Simulation summary

* KRb2At3 [P-3m1, #164], (11-20) surface plane, 10.4 Å film: rev-vdW-DF2 (remark: doubtful: it includes the strain energy of another functional's geometry) surface energy 0.22 J/m²
* YNi2CuGa4 [R-3m], (10-10) surface, 5.8 Å film: SevenNet-l3i5 (machine-learned potential) (remark: doubtful: the cells may differ in a second way, such as a distortion that only some of them made, so their differences needn't come from the stated change) surface energy 1.14 J/m²
* PtSbTe [P2_13, #198], (001) surface plane, 9.8 Å film: r2SCAN surface energy 0.40 J/m²
* Sn4Cu2Pd [R-3m, #166], (10-11) surface plane, 11.0 Å film: rMS-RPBEl (remark: doubtful: it includes the strain energy of another functional's geometry) surface energy 0.68 J/m²
* FeRuSrO6 [P312, #149], (11-20) surface plane, 5.0 Å film: PBEsol surface energy 0.74 J/m²
* Pt2GdSi2 [P4/nmm, #129], (100) surface plane, 8.3 Å film: HSEsol (remark: doubtful: it includes the strain energy of another functional's geometry) surface energy 1.57 J/m²
* Fr2Tl3I5 [C2/m], (010) surface, 5.1 Å film: HSE06 surface energy 0.08 J/m²
* fluorite-type Sn2Pt [Fm-3m, #225], (110) surface plane, 9.1 Å film: HSE06 (remark: doubtful: it includes the strain energy of another functional's geometry) surface energy 0.64 J/m²
* Fe2WV [P4/mmm, #123], (110) surface plane, 5.8 Å film: r2SCAN (remark: doubtful: it includes the strain energy of another functional's geometry) surface energy 2.74 J/m²
* HgCd4S4Te [Imm2, #44], (100) surface plane, 8.5 Å film: HSE06 surface energy 0.29 J/m²
* Ag2CuAl2 [R-3m], (0001) surface, 10.7 Å film: MACE-MPA-0 (machine-learned potential) surface energy 0.76 J/m²
* MgSrBa2 [P4/mmm, #123], (110) surface plane, 9.2 Å film: HSE06 (remark: doubtful: it includes the strain energy of another functional's geometry) surface energy 0.37 J/m²
* SnCd3K2P4 [Cm, #8], (010) surface plane, 8.6 Å film: PET-MAD-S 1.6+D3(BJ) (machine-learned potential) surface energy 0.69 J/m²
* CaMnOS [Cmc21], (100) surface, 9.4 Å film: LDA (remark: not the ground state; doubtful: it includes the strain energy of another functional's geometry) surface energy 1.00 J/m²
* Zr [Fm-3m, #225], (110) surface plane, 4.7 Å film: PET-OMAD-S (machine-learned potential) surface energy 1.69 J/m²; vs expt.: Zr (α (hcp), P63/mmc): mean surface energy = 1.9 J/m²
* Al3IrMg2 [P6_3/mmc, #194], (10-10) surface plane, 4.5 Å film: PBEsol surface energy 1.12 J/m²